Simulation summary

r2SCAN meta-GGA predicts that SrAlSbO5 in C2/c has a hole mass 17° off the a-axis of 1.3 m0, a hole effective mass m_h* at 17° from the (001) normal of 4.0 m0 and a hole effective mass along b of 16 m0.